Compound & Symmetry & System & Method & Remark & Result \\
\hline
Co5NiCu4 & P3m1 & - & LDA & - & DOS within ~0.4 eV of E$_{F}$ 1.009 states/eV per atom; spin polarization around the Fermi energy -53.76 %; highest spin magnetic moment among all atomic sites 1.590 μ_B \\
In2 Mg3 Ni2 & No. 166 & neutral In monovacancy, 28 atoms per supercell & AM05 & - & DOS within ~0.4 eV of E$_{F}$ 0.415 states/eV per atom \\
I1 N2 Sr2 & No. 15 & - & LDA & - & DOS within ~0.4 eV of E$_{F}$ 0.419 states/eV per atom \\
Cr2 Hf1 N5 Zr2 & No. 12 & neutral Zr monovacancy, 30 atoms per supercell & GGA-PBEsol & - & DOS within ~0.4 eV of E$_{F}$ 0.278 states/eV per atom; spin polarization around the Fermi energy -5.01 %; net magnetic moment of the simulation cell (spin only) 14.49 μ_B; highest spin magnetic moment among all atomic sites 2.256 μ_B \\
rock-salt GaTe & No. 225 & substitutional Zn on the Ga site, substituted fraction x = 1/27 & LDA & doubtful & DOS within ~0.4 eV of E$_{F}$ 0.441 states/eV per atom \\
Cu2 Mo1 Ti5 & No. 139 & neutral antisite Ti on the Mo sublattice, 32 atoms per supercell & HISS & - & DOS within ~0.4 eV of E$_{F}$ 0.882 states/eV per atom \\
Sr2Rh3PtGa4 & P-4m2 & neutral Pt-on-Ga antisite (site 2 of 3), 30-atom cell & HSE & - & DOS within ~0.4 eV of E$_{F}$ 0.313 states/eV per atom \\
Ca5 In2 & No. 15 & neutral native In interstitial, 28 atoms per supercell & r²SCAN-L & - & DOS within ~0.4 eV of E$_{F}$ 0.523 states/eV per atom \\
Ni4 U1 Zn1 & No. 216 & substitutional Co on the Ni site, substituted fraction x = 1/16 & r²SCAN & - & DOS within ~0.4 eV of E$_{F}$ 1.169 states/eV per atom \\
S4 Se2 Ta1 W2 & - & two-dimensional structure & TM & - & DOS within ~0.4 eV of E$_{F}$ 0.332 states/eV per atom \\
Pd1 Pt2 Zn4 & No. 139 & - & HSE & - & DOS within ~0.4 eV of E$_{F}$ 0.209 states/eV per atom \\
NbW3S6Se2 & P-6m2 & neutral Se-on-S antisite (site 1 of 3), 36-atom cell & rVV10 & - & DOS within ~0.4 eV of E$_{F}$ 0.238 states/eV per atom \\
In1 Lu2 Ni2 & No. 127 & substitutional Hg on the In site, substituted fraction x = 1/6 & r²SCAN+SOC & - & DOS within ~0.4 eV of E$_{F}$ 0.639 states/eV per atom \\
Ag2 Ba1 Ge2 & No. 139 & substitutional Ga on the Ge site, x_Ga = 25% & vdW-DF3-opt2 & - & DOS within ~0.4 eV of E$_{F}$ 0.396 states/eV per atom \\
As2 Hf4 P1 Sb1 & No. 187 & substitutional Ga on the Sb site, substituted fraction x = 1/4 & HSE & - & DOS within ~0.4 eV of E$_{F}$ 0.287 states/eV per atom \\
A15 V$_{3}$Sb & No. 223 & substitutional Ge on the Sb site, substituted fraction x = 1/8 & r²SCAN+SOC & - & DOS within ~0.4 eV of E$_{F}$ 0.810 states/eV per atom \\